| Crystal | Symmetry | Case | Functional | Remark | Formation energy [eV] |
|---|---|---|---|---|---|
| Ti₃CrPt₁₂ | P4/mmm | neutral V(Pt) center (site 3 of 5), 32-atom supercell, referenced to the pure elements | r²SCAN+rVV10 | - | 2.22 |
| InGa3TeSe3 | P3m1 | neutral In-on-Te antisite, 32-atom cell, from the pure elements | r²SCAN+D3(BJ) | doubtful | 2.46 |
| Mg₆RhAg₂ | P3̄m1 | neutral Ag(Mg) center (next to 4 Ag, 7 Mg and 3 Rh), 36-atom supercell, referenced to the pure elements | SevenNet-l3i5 (machine-learned potential) | - | 0.60 |
| Fe₅Co₆Ga | Immm | neutral V(Fe) center (site 1 of 3), 24-atom supercell, referenced to the pure elements | r²SCAN+rVV10 | doubtful: it includes the strain energy of another functional's geometry | 3.38 |
| RhCo₂Al₄ | R3̄m | neutral V(Rh) center, 28-atom supercell, referenced to the pure elements | r²SCAN+rVV10 | - | 2.82 |
| Sc3Ru2In3 | P31m | neutral Sc vacancy, 24-atom cell, from the pure elements | MACE-MPA-0 (machine-learned potential) | - | 2.95 |
| TiRh₄Al₃ | P4/mmm | neutral Ti(Al) center (site 2 of 3), 32-atom supercell, referenced to the pure elements | DFT-r2SCAN | - | 1.04 |
| Cs₂TaF₂Br₄ | C2/m | neutral V(F) center, 36-atom supercell, referenced to the pure elements | PET-MAD-S 1.6 (machine-learned potential) | - | 6.06 |
| TiPd6Bi | P4/mmm | neutral Pd vacancy (next to 8 Pd and 4 Ti), 32-atom cell, from the pure elements | PET-OMAD-S (machine-learned potential) | - | 2.06 |
| W2Se3Te | P3m1 | neutral Se-on-Te antisite (site 1 of 2), 36-atom cell, from the pure elements | rev-vdW-DF2 | - | -0.90 |
| Si4C3Sn | R3m | neutral Sn vacancy, 32-atom cell, from the pure elements | DFT-PBEsol | - | 3.28 |
| NbMn₄In | F4̄3m | neutral V(In) center, 24-atom supercell, referenced to the pure elements | WC | doubtful: it includes the strain energy of another functional's geometry | 4.08 |